Calculations on O on P's site next to Sn on In's site in zinc-blende InP [F-43m] with r2SCAN yield a metastable transition level above valence band (+2/+1) of 0.22 eV and a metastable transition level above valence band (+1/0) of 0.21 eV.

Calculations on the aluminum–strontium complex (Al(Hf)–Sr(Hf)) in m-hafnium oxide with PBE0 (remark: the host may rearrange around Al_Hf–Sr_Hf(-1)) yield a metastable transition level above valence band (-1/-2) of 2.42 eV.